| Crystal | Space group | System | Theory | Remark | Result |
|---|---|---|---|---|---|
| SnY₄AsS₂ | P2/m, monoclinic | - | PBEsol | - | density of states N(E) averaged over approximately EF ± 0.2 eV 0.359 states/eV per atom; GH 46.19 GPa; polycrystalline Young's modulus (Hill) 116.2 GPa; Poisson's ratio from the Hill-averaged bulk and shear moduli 0.258; polycrystalline longitudinal sound velocity 5.094 km s⁻¹; transverse elastic wave velocity in the polycrystal 2.909 km s⁻¹ |
| Sc3TiPd4 | I4/mmm | +1% biaxial strain in the (001) plane | PBEsol | - | density of states N(E) averaged over approximately EF ± 0.2 eV 0.953 states/eV per atom; strain energy per atom 0.998 meV/atom; average of the two in-plane principal stresses (tension taken as positive) 1.265 GPa |
| PdHf₂N | Cmcm, orthorhombic | uniaxial strain ε = +3% along [100] | BLYP | - | density of states N(E) averaged over approximately EF ± 0.2 eV 0.645 states/eV per atom |
| Pu₄As₃P | Pm3̄m, cubic | - | optB86b-vdW+SOC | - | density of states N(E) averaged over approximately EF ± 0.2 eV 3.175 states/eV per atom; maximum local spin moment 4.451 μB; largest single-atom μ_orb (magnitude) 2.919 μB |
| Zn₃Pt₂Ce | P6/mmm, hexagonal | -3% (0001) biaxial strain | LDA | - | density of states N(E) averaged over approximately EF ± 0.2 eV 1.187 states/eV per atom; maximum local spin moment 0.001 μB |
| NiPdMn₄ | Amm2, orthorhombic | - | TASK | - | density of states N(E) averaged over approximately EF ± 0.2 eV 1.059 states/eV per atom |
| Rh₂Ir₃ | I4/mmm, tetragonal | - | LDA | - | density of states N(E) averaged over approximately EF ± 0.2 eV 1.092 states/eV per atom |
| AlZnCu₄ | C2/m, monoclinic | - | HSE06 | - | density of states N(E) averaged over approximately EF ± 0.2 eV 0.217 states/eV per atom |
| In3Sb2As | I4/mmm | -0.8% uniaxial strain along [110] | PBEsol | - | density of states N(E) averaged over approximately EF ± 0.2 eV 0.543 states/eV per atom; strain energy per atom 0.721 meV/atom; uniaxial tensile stress (negative in compression) -0.975 GPa |
| PdAu3Ga6 | P3m1 | at 12 GPa | PBEsol | - | density of states N(E) averaged over approximately EF ± 0.2 eV 0.276 states/eV per atom |
| La3Pt2AuIn3 | P-62m | - | PBEsol+U | - | density of states N(E) averaged over approximately EF ± 0.2 eV 0.653 states/eV per atom |
| NbNi5 | F-43m | at 1.5 GPa | rev-vdW-DF2 | - | density of states N(E) averaged over approximately EF ± 0.2 eV 0.763 states/eV per atom |
| HgPb₃Te₄ | P4/mmm, tetragonal | - | SCAN | doubtful: the average over energy may be far from the value at the Fermi level itself, and can even change the other way | density of states N(E) averaged over approximately EF ± 0.2 eV 0.384 states/eV per atom |
| Au₈WNb | P4/m, tetragonal | - | WC | - | density of states N(E) averaged over approximately EF ± 0.2 eV 0.992 states/eV per atom |
| Cu₆Rh | R3̄m, rhombohedral | - | BEEF-vdW | - | density of states N(E) averaged over approximately EF ± 0.2 eV 0.370 states/eV per atom |
| InCaF₆ | Fm3̄m, cubic | +3% biaxial (001) strain at constant perpendicular cell length | PBEsol | doubtful: the average over energy may be far from the value at the Fermi level itself, and can even change the other way | density of states N(E) averaged over approximately EF ± 0.2 eV 1.750 states/eV per atom |
| Cu₂Ba₂AsSbF₂ | P4mm, tetragonal | +2.4% (001) biaxial strain | v2-sregTM | - | density of states N(E) averaged over approximately EF ± 0.2 eV 0.357 states/eV per atom |
| RuCrV₄ | P4/mmm, tetragonal | constrained to the V₄WRu lattice | PBEsol | - | density of states N(E) averaged over approximately EF ± 0.2 eV 0.668 states/eV per atom |
| Ga₄InN₃Sb₂ | Imm2, orthorhombic | - | LDA | - | density of states N(E) averaged over approximately EF ± 0.2 eV 0.307 states/eV per atom |
| Sn₄Cu₂La₃ | C2/m, monoclinic | +1% (100) biaxial strain | PBEsol | - | density of states N(E) averaged over approximately EF ± 0.2 eV 0.418 states/eV per atom; strain energy per atom 2.394 meV/atom; average of the two in-plane principal stresses (tension taken as positive) 1.492 GPa |
| NiPtAl2 | P4/mmm | - | HSE06 | - | density of states N(E) averaged over approximately EF ± 0.2 eV 0.271 states/eV per atom; avg. Fermi velocity vF 9.863 10⁵ m/s |
| B11 TiAu | P4/nmm | +2% biaxial strain in the (001) plane | BEEF-vdW | - | density of states N(E) averaged over approximately EF ± 0.2 eV 0.569 states/eV per atom; avg. Fermi velocity vF 3.693 10⁵ m/s; strain energy per atom 6.016 meV/atom; average of the two in-plane principal stresses (tension taken as positive) 2.937 GPa |
| La2Pd2Tl | P4/mbm | - | PBEsol | doubtful | density of states N(E) averaged over approximately EF ± 0.2 eV 0.556 states/eV per atom |
| VTaGe | Imma, orthorhombic | - | r2SCAN | - | density of states N(E) averaged over approximately EF ± 0.2 eV 0.646 states/eV per atom |
| Ni₃Mo₇ | C2/m, monoclinic | - | HSE06 | - | density of states N(E) averaged over approximately EF ± 0.2 eV 0.607 states/eV per atom |
| Mn2Au4Pd3 | C2/m | - | HSE06 | not the ground state | density of states N(E) averaged over approximately EF ± 0.2 eV 0.288 states/eV per atom; degree of spin polarisation around EF -8.38 %; maximum local spin moment 4.543 μB |
| Ni₇Pt | P6̄m2, hexagonal | uniaxial [112̄0] strain of +1.5%, laterally clamped | HSE06 | doubtful: the cell isn't fully relaxed | density of states N(E) averaged over approximately EF ± 0.2 eV 0.272 states/eV per atom; degree of spin polarisation around EF -25.44 %; maximum local spin moment 1.117 μB; strain energy per atom -23.10 meV/atom; uniaxial tensile stress (negative in compression) 2.103 GPa |
| IrLaBa₂O₆ | C2/m, monoclinic | +1% biaxial (001) strain at constant perpendicular cell length | r2SCAN | - | density of states N(E) averaged over approximately EF ± 0.2 eV 0.363 states/eV per atom; degree of spin polarisation around EF -100 %; maximum local spin moment 1.203 μB; strain energy per atom 2.347 meV/atom; average of the two in-plane principal stresses (tension taken as positive) 2.684 GPa |
| CaY2GaO | P4/mmm | - | r2SCAN-L | - | density of states N(E) averaged over approximately EF ± 0.2 eV 0.405 states/eV per atom |
| FeCoPt2 | P4/mmm | - | r2SCAN | - | density of states N(E) averaged over approximately EF ± 0.2 eV 0.413 states/eV per atom; avg. Fermi velocity vF 5.801 10⁵ m/s; degree of spin polarisation around EF -31.28 %; maximum local spin moment 3.283 μB |
| V6Cu3Ag | Amm2 | +2% biaxial strain in the (100) plane | PBEsol | - | density of states N(E) averaged over approximately EF ± 0.2 eV 0.840 states/eV per atom; strain energy per atom 9.770 meV/atom; average of the two in-plane principal stresses (tension taken as positive) 5.702 GPa |
| AlPt₂Ti | P4/mmm, tetragonal | - | vdW-DF3-opt2 | - | density of states N(E) averaged over approximately EF ± 0.2 eV 0.732 states/eV per atom; avg. Fermi velocity vF 3.514 10⁵ m/s |